DFT results

With DFT-r2SCAN, we obtain for the P recoil in gallium phosphide (F-43m, cubic) (PKA bonded to 4 Ga, 144-atom supercell, T = 0 K, recoil about 3° off [100] and 52° from the direction to a bonded neighbor, impact parameter 1.8 Å with the Ga atom 4.2 Å ahead, single trajectory at a PKA energy of 13.1 eV) (remark: not checked against measurements) a stored energy of the relaxed damage of 7.65 eV.
Calculations on the Sb recoil in gallium antimonide (F-43m, cubic) (144-atom simulation box at 0 K, one trajectory at recoil energy 15.7 eV, 4 bonded Ga neighbours, knock-on direction tilted approx. 3° from [110] and 33° from the direction towards one of them, Sb atom 4.3 Å forward along the recoil axis and 0.2 Å off it) with DFT-r2SCAN (remark: not checked against measurements) yield a stored energy of the relaxed damage of 3.77 eV.
With HSE06 on r²SCAN geometries, we obtain for a recoiling Sb atom in AlSb (F-43m) (bonded to 4 Al, 144-atom cell at 0 K, kicked along [-0.08 -1 -0.75], 33° from pointing at a bonded neighbour, on a line that passes 0.7 Å from the Sb atom 4.3 Å ahead, one trajectory after a recoil of 24.8 eV) (remark: not checked against measurements) a stored energy of the relaxed damage of 4.11 eV.
With HSE06 on r²SCAN geometries, we obtain for the S recoil in tungsten disulfide (2H polytype, bonded to 3 W, 150-atom cell at 0 K, r2SCAN+rVV10 lattice, recoil about 3° off [0001] and 47° from a bonded neighbour, impact parameter 0.2 Å to the S atom 3.1 Å ahead, single trajectory at 35.7 eV recoil energy) (remark: not checked against measurements) a stored energy of the relaxed damage of 6.57 eV.
With DFT-r2SCAN, we obtain for the W recoil in tungsten diselenide (2H polytype, coordinated by 6 Se, 150-atom supercell, T = 0 K, r2SCAN+rVV10 lattice parameters, recoil direction about 3° from [0001] and 48° from the direction to a bonded neighbor, impact parameter 0.2 Å with the Se atom 4.9 Å ahead, single trajectory at a recoil energy of 17.2 eV) (remark: not checked against measurements; run without spin, though a magnetic state lies lower) a stored energy of the relaxed damage of 8.15 eV.
With PBEsol on r²SCAN geometries, we obtain for a recoiling Mo atom in MoS2 (2H polytype, bonded to 6 S, 150-atom cell at 0 K, at r2SCAN+rVV10's lattice, kicked along [-1 0.73 0.27 -0.02], 55° from pointing at a bonded neighbour, on a line that passes 0.8 Å from the Mo atom 3.1 Å ahead, one trajectory after a recoil of 42.8 eV) (remark: not checked against measurements; run without spin, though a magnetic state lies lower) a stored energy of the relaxed damage of 8.89 eV.
Calculations on the Ga recoil in As2 Ga1 In1 (ZB with CuAu ordering, 4 As nearest neighbours, 144-atom cell, 0 K, PKA direction [-0.61 -1 0.69], 12° off the nearest-neighbour bond, straight-line miss distance 0.5 Å at the As atom 2.4 Å ahead, single run at 15.7 eV) with RPBE on r²SCAN geometries (remark: not checked against measurements) yield a stored energy of the relaxed damage of 5.05 eV.
With RPBE on r²SCAN geometries, we obtain for the As recoil in aluminum arsenide (F-43m, cubic) (PKA bonded to 4 Al, 144-atom supercell, T = 0 K, recoil about 3° off [100] and 52° from the direction to a bonded neighbor, impact parameter 1.9 Å with the Al atom 4.3 Å ahead, single trajectory at a PKA energy of 13.1 eV) (remark: not checked against measurements) a stored energy of the relaxed damage of 4.98 eV.